Computed values

When GeCSi6O16 (space group P-4, no. 81) is calculated with GGA-PBEsol, the enthalpy of mixing ΔH_mix from the P-4 end members GeSi3O8 and CSi3O8 is 0.623 meV per atom.